DFT results

CoNi2CuAl4 (space group Pmmm) was studied in SCAN, where its density of states within about 0.2 eV of the Fermi level equals 0.456 states/eV per atom.